Calculated properties

With OFR2, we obtain for a Sn atom occupying an In lattice site in WPt₆In (P4/mmm) (1 in every 4 substituted) (remark: doubtful: it includes the strain energy of another functional's geometry) an energy of substitution of 0.6 eV.
Calculations on Br substituting for O in CuO (P42/mmc) (1 in 16) with r2SCAN+D3(BJ) (remark: doubtful: a missing or small moment may come from starting with too little spin, or none) yield an energy of substitution of 2.7 eV.
Calculations on a Cl atom occupying a S lattice site (site 3 of 3) in ordered CdS₀.₆Te₀.₄ (Cm) (1 in every 9 substituted) with PET-OMat-S (machine-learned potential) yield an energy of substitution of -0.3 eV.
With MACE-MPA-0 (machine-learned potential), we obtain for a Hg atom occupying a Ga lattice site (next to 2 Ca, 8 Ga and 2 Ir) in CaIrGa₄ (Pmma) (1 in every 16 substituted) an energy of substitution of 0.5 eV.
With PBEsol, we obtain for an Al atom occupying an In lattice site (site 1 of 5) in In₅GaP₄Sb₂ (Pm) (1 in every 10 substituted) an energy of substitution of -0.5 eV.
With r²SCAN, we obtain for an Y atom occupying a Th lattice site in ThSnI₆ (P3̄1c) (1 in every 4 substituted) an energy of substitution of 1.0 eV.
With HSE06, we obtain for an O atom occupying a N lattice site (site 1 of 3) in ordered Zr₀.₁₂₅Ti₀.₈₇₅N (Cmmm) (1 in every 16 substituted) (remark: doubtful: it includes the strain energy of another functional's geometry) an energy of substitution of -1.6 eV.
Calculations on Cd substituting for Pd in TiPt9Pd2 (P4/mmm) (1 in 4) with PET-MAD-S 1.6 (machine-learned potential) yield an energy of substitution of -1.0 eV.
Calculations on As substituting for O in ScAl2CNO (R-3m) (1 in 8) with PBEsol yield an energy of substitution of 8.0 eV.
With r2SCAN+D3(BJ), we obtain for a vanadium atom occupying a Hf lattice site in HfS₃ (P2₁/m) (1 in every 8 substituted) an energy of substitution of 2.7 eV.
With r2SCAN+rVV10, we obtain for an Ag atom occupying a Cu lattice site (site 1 of 2) in Cu₃PSe₄ (Pmn2₁) (1 in every 12 substituted) an energy of substitution of 0.2 eV.
With r²SCAN, we obtain for a Pb atom occupying an Ag lattice site in AgCu₄Al₃ (Pmma) (1 in every 4 substituted) (remark: doubtful) an energy of substitution of 1.8 eV.
With LDA, we obtain for a Sb atom occupying a Sn lattice site (site 2 of 2) in Ti₂Sn₃Se₁₀ (P1̄) (1 in every 6 substituted) (remark: doubtful: it includes the strain energy of another functional's geometry) an energy of substitution of 0.1 eV.
With SevenNet-l3i5 (machine-learned potential), we obtain for P substituting for N in NaNCO (R3m) (1 in 8) an energy of substitution of 2.2 eV.
Calculations on an Y atom occupying a Ca lattice site in CaZr₂TeO₈ (Cmmm) (1 in every 4 substituted) with PBEsol yield an energy of substitution of -1.2 eV.
Calculations on a Bi atom occupying a Hf lattice site in Co₂HfSi₂ (I4/mmm) (1 in every 5 substituted) with PBEsol yield an energy of substitution of 4.3 eV.